First-principles data

bixbyite In2O3, V(O) defect, q = +1, S = 1/2, approximately C1 symmetry by PBEsol on HSE06 geometries (remark: probably depends on the cell's size) -> net unpaired spin on all indium atoms combined 0.42 electrons, net unpaired spin on all oxygen atoms combined 0.58 electrons